Simulation summary

Formula	Symmetry	Theory	Result	experiment
face-centered cubic palladium	-	DFT (PBEsol)	elastic stiffness c44 77.51 GPa	C44 71.37 GPa (single crystal, 293 K, ultrasonic)
rhombohedral SnTi$_{2}$MnO$_{6}$	#146	SevenNet-0 (machine-learned potential)	elastic stiffness c44 31.68 GPa; Voigt-Reuss-Hill Poisson ratio ν$_{VRH}$ 0.348; aggregate compressional wave velocity V$_{P}$ 5.918 km s⁻¹; transverse elastic wave velocity in the polycrystal 2.858 km s⁻¹; Debye temperature Θ$_{D}$ from the average sound velocity 415.6 K	-